Computed values

r²SCAN+rVV10 predicts that the band of the O-H stretch of hydrogen-bonded OH bonded to Si (the lower in wavenumber of 2 such; one mode per cell) at the reacting site after the step O-H* + O-Hf(OH)3* → (O)2Hf(OH)2* + H2O (earlier: HfCl4 binds at O-H and loses Cl as HCl, then H2O replaces the grafted group's Cl with OH, releasing HCl (three times)) on amorphous SiO2 slab bearing 4.1 OH per square nanometer of surface (1.5 nm² supercell) (remark: not checked against measurements; one small patch, and a learned potential made the glass; the product may have lower forms) has an infrared intensity (per cell, field normal to the surface) of 290 km/mol.